Calculated properties

formula, space group, functional, lowest hole effective mass in any crystal direction [m_0], mh* along the heaviest direction [m_0], VB1–VB2 splitting at the VBM [eV], minimum interband spacing to the next-higher band over near-edge electron states [eV], smallest energy separation to the next band among states near the valence band maximum [eV], magnitude of the exchange splitting of the conduction band edge [eV]
RbCdBO₃, "P2₁3, No. 198", "a calculation of effective masses (r2SCAN on HSE06's structure, without spin-orbit coupling)", 3.41, 3.41, 0.22, 2.86, 0.00, 0.00